First-principles data

Ag2SnSe2S (#36), (100) face / DD-RSH-CAM, as a correction to r²SCAN+rVV10 / ionisation energy by DD-RSH-CAM: 5.96 eV / electron affinity by DD-RSH-CAM: 4.77 eV
Hf8C4N3 (#12), (010) face / RPBE / adsorption energy of whole H2O in RPBE: -0.39 eV
Cu2HgSnSeS3 (#8), (110) face / HSE06, as a correction to r²SCAN+rVV10 (remark: from the mean of two faces 0.3 eV apart; a learned potential puts a cut that couldn't be used 0.11 J/m² lower) / ionisation energy by HSE06 at the most stable face: 5.42 eV / electron affinity by HSE06: 4.64 eV
La3GaO6 (#36), (110) face / band alignment in G0W0 (on r²SCAN's bands) / ionisation energy by G0W0: 6.16 eV / electron affinity by G0W0 at the most stable face: 0.01 eV